Simulation summary

When Ni(Y) in cubic yttrium(III) oxide (space group Ia-3) (charge 0, spin 1/2, on the Y site with 6 O at a mean 2.28 Å, about Ci symmetry, nucleus: Y with 6 O at 2.24 to 2.33 Å, 3.96 Å from the atom with the most spin, mean of 2 alike) is calculated with DD-PBE0 on HSE06 geometries (remark: hardly checked against measurements for such a metal; the isotropic part lacks core polarization), the ⁸⁹Y Fermi contact coupling a_iso is 0.71 MHz and the A_dip(⁸⁹Y) (A∥ = A_iso + 2A_dip) is 0.33 MHz.